First-principles data

When Cd2SnGeN4 (Pmn21) is calculated with r2SCAN, the magnetic moment is 0.00 μ_B/atom.
When Cd2ZnTe3 (Cc) (temperature: 900, bands: hse06, carriers: holes, doping: 19) is calculated with AMSET without the carriers' screening of phonons (r²SCAN's bands fitted to HSE06's, without spin-orbit coupling), the polar optical phonon (POP) fraction of intrinsic hole scattering at 900 K is 87 %, the hole POP scattering rate at 900 K (undoped crystal) is 196.1 per ps, the electrical conductivity σ computed with AMSET for 10¹⁹ cm⁻³ hole doping at 900 K is 19 S/cm and the thermoelectric power from AMSET for 10¹⁹ holes/cm³ at 900 K is 505 μV/K.
We ran AMSET without the carriers' screening of phonons (r²SCAN's bands fitted to HSE06's, with spin-orbit coupling) on Ge2SiS6 (C2/c) and found that its polar optical phonon (POP) fraction of intrinsic hole scattering at 600 K is 96 %, its ratio of the maximum p-type power factor along the best axis to the worst-axis power factor at the same carrier concentration (AMSET, 600 K) is 7.8, its (S²σ)_max for hole doping along the highest-PF axis (AMSET, T = 600 K) is 4.7 μW/(cm K²), its electrical conductivity σ computed with AMSET for 10¹⁹ cm⁻³ hole doping at 600 K is 5 S/cm and its hole mobility at p = 10¹⁹ cm⁻³ and 600 K (AMSET) is 3 cm² V⁻¹ s⁻¹.
When B6O (R-3m) is calculated with r2SCAN, the largest principal value of the r2SCAN BTE lattice thermal conductivity tensor at room temperature is 269.16 W m⁻¹ K⁻¹.